Task: estimate the PBE0@PBE result for Mg4SnGeSi2N8 in P1.
Answer: calculated largest eigenvalue gap in the neighborhood of the Fermi level 4.840 eV and calculated highest occupied to lowest unoccupied eigenvalue gap 4.840 eV

Task: estimate the PBEsol+D3(BJ) result for Cd replacing Ga (CdGa) in In2GaAlN4 in I-4, no. 82 (1 in 4) (remark: doubtful).
Answer: total spin magnetic moment of the cell 0.333 μ_B and maximum local spin moment 0.055 μ_B

Q: What does r2SCAN meta-GGA give for the (0001) surface of WSn2 in P6_222, no. 180 (5.0 Å film)?
A: The surface energy per unit area is 1.00 J m⁻².

Q: What does PBE+D3(BJ) give for an isolated sheet of WMoSe4 in Pmma, no. 51 (2 layers)?
A: The electron effective mass m* is 0.69 m_e.

Task: estimate the DFT-LDA result for the (110) surface of diamond cubic Si in Fd-3m (15.4 Å film, hydrogen-capped).
Answer: calculated min. direct gap 0.765 eV
Experiment gives bulk Si (Fd-3m) a smallest direct gap of 3.38 eV (298 K, approximate, transition at zone centre, electromodulation reflectance).

Q: What does HSE03 give for the (010) surface of yttrium hafnate (Y2Hf2O7) in C2/m, no. 12 (14.1 Å film)?
A: The calculated min. direct gap is 4.905 eV.

Task: estimate the DFT (PBE) result for Hf7ZrC4N4 in Fmm2, no. 42.
Answer: DOS within ~0.4 eV of EF 0.194 states/eV per atom

Task: estimate the HSE06@PBE result for the (110) surface of thortveitite-type indium disilicate (10.3 Å film).
Answer: calculated electronic band gap 4.37 eV